Simulation summary

According to r2SCAN+D3(BJ), the neutral point defect Va<sub>Si</sub> in cubic Mg<sub>2</sub>SiO<sub>4</sub> (space group Fd-3m) (56-atom cell) has a computed widest gap near the Fermi level of 4.804 eV and a computed gap between filled and empty levels of 0.546 eV. Experimentally, undoped Mg2SiO4 (forsterite, Pnma) has a band gap of 8.7 eV (300 K, normal-incidence specular reflectance).

At the DFT-r2SCAN level, the neutral point defect Va<sub>Al</sub> in tetragonal MgAl<sub>2</sub>S<sub>2</sub>Se<sub>2</sub> (space group I4<sub>1</sub>md) (28-atom cell) shows a computed widest gap near the Fermi level of 1.954 eV and a computed gap between filled and empty levels of 0.000 eV.